{"formula": "(110) fcc copper surface", "case": "5.1 Å thick", "xc": "DFT (PBEsol)", "work function [eV]": 4.6, "experimental value": "work function = 4.7 eV (fcc, (110) face)"}
{"formula": "SrCd2Sb2", "case": "film with its surfaces parallel to the (11-20) planes, around 9 Å in thickness", "xc": "PBE+D3(BJ)", "theoretical band gap [eV]": 0.6}
{"formula": "Co2PBr", "sg": "P-6m2", "xc": "DFT (PBEsol)", "mean Fermi velocity [10⁵ m/s]": 1.952}
{"formula": "potassium tetrachloroferrate(III)", "sg": "P21/c", "case": "sulfur atom occupying a chlorine lattice site (site 2 of 4), sublattice concentration 1/16", "xc": "hybrid DFT (HSE06)", "theoretical widest gap near the Fermi level [eV]": 2.094, "theoretical gap between filled and empty levels [eV]": 2.094, "net spin moment of the cell [μB]": 19, "largest spin moment on one atom [μB]": 3.882}
{"formula": "ε-FeSi-type nickel monosilicide", "xc": "PW91", "density of states within about 0.2 eV of the Fermi level [states/eV per atom]": 0.350}
{"formula": "Ni3Zn2Al", "sg": "P4/mmm", "case": "neutral Ni vacancy (14-fold site), 24-atom cell", "xc": "DFT (PBE)", "density of states within about 0.4 eV of the Fermi level [states/eV per atom]": 0.464}
{"formula": "Mg2AsCl", "sg": "P3m1", "case": "S substituting for As, under -1.2% of biaxial strain in the (0001) plane (on the ordered crystal's own axes), 1 in 9", "xc": "PET-MAD-S 1.6 (machine-learned potential)", "substitution energy [eV]": -1.2}
{"formula": "Zr3Si3N8", "sg": "Pm", "xc": "PW91", "remark": "doubtful: it includes the strain energy of another functional's geometry", "formation energy [eV per atom]": -1.1}
{"formula": "AgGaBr4", "sg": "C2/m", "xc": "PBE+D3", "electron effective mass [electron masses]": 0.35}
{"formula": "(11-20) Pb4SnS2Te3 surface", "sg": "R-3m", "case": "8.8 Å thick", "xc": "DFT (r2SCAN)", "theoretical smallest direct gap [eV]": 1.395}
{"formula": "ordered In0.5Ga0.25Al0.25Sb", "sg": "P-4m2", "case": "tin atom occupying an antimony lattice site (next to 2 Al and 2 In), with 12.5% tin", "xc": "DFT (PBE)", "theoretical gap between filled and empty levels [eV]": 0.000}
{"formula": "ordered Sc0.5In0.5N", "sg": "R-3m", "xc": "PET-OMAD-S (machine-learned potential)", "volume [Å³ per atom]": 12}
{"formula": "MnFePtNi5", "sg": "P4/mmm", "case": "Li substituting for Ni (next to 4 Mn and 8 Ni), 5% Li", "xc": "DFT (PBEsol)", "density of states within about 0.4 eV of the Fermi level [states/eV per atom]": 0.893, "spin polarisation near the Fermi level [%]": -18.81, "net spin moment of the cell [μB]": 37.64, "largest spin moment on one atom [μB]": 3.295}
{"formula": "(100) Ti4CN surface", "sg": "C2/m", "case": "4.5 Å thick", "xc": "DFT (LDA)", "density of states within about 0.2 eV of the Fermi level [states/eV per atom]": 0.620}
{"formula": "diamond-cubic germanium", "sg": "Fd-3m", "case": "neutral germanium self-interstitial, 32-site supercell", "xc": "DFT (PBEsol)", "largest shift of a host atom [Å]": 0.151}
{"formula": "SrAu5", "sg": "P6/mmm", "xc": "DFT (r2SCAN)", "density of states within about 0.4 eV of the Fermi level [states/eV per atom]": 0.347}
{"formula": "NaLi2Rh3O6", "sg": "C2/m", "xc": "DFT (PBE)", "mean distance from Na to its 6 nearest neighbours [Å]": 2.299, "mean distance from Li to its 6 nearest neighbours [Å]": 2.258}
{"formula": "ZrNbP", "sg": "Pnma", "case": "(001) surface, 16.5 Å film", "xc": "WC", "remark": "doubtful: it includes the strain energy of another functional's geometry", "surface energy [J/m²]": 2.3}
{"formula": "TiCrP", "sg": "P-62m", "case": "(10-10) surface, 11.0 Å film", "xc": "DFT (PBEsol)", "remark": "doubtful", "theoretical band gap [eV]": 0.0}
{"formula": "(010) MnP-type palladium monosilicide surface", "sg": "Pnma", "case": "8.6 Å thick", "xc": "DFT (r2SCAN)", "density of states within about 0.2 eV of the Fermi level [states/eV per atom]": 0.391}
{"formula": "(100) ordered W0.5Mo0.5Si2 surface", "sg": "C2/m", "case": "15.7 Å thick", "xc": "DFT (PBE)", "surface energy [J/m²]": 2.4}
{"formula": "HfTiN2", "sg": "P3m1", "case": "Mo substituting for Hf (site 2 of 3), 1 in 12", "xc": "DFT (PBE)", "density of states within about 0.4 eV of the Fermi level [states/eV per atom]": 0.367}
{"formula": "ordered InTe0.25Se0.25S0.5", "sg": "Cm", "case": "two-dimensional crystal, 2 layers thick", "xc": "PBE+D3(BJ)", "cleavage energy [J/m²]": 0.3}
{"formula": "TiPtSi", "sg": "Pnma", "case": "indium atom occupying a silicon lattice site, sublattice concentration 1/8", "xc": "optB88-vdW", "theoretical gap between filled and empty levels [eV]": 0.000}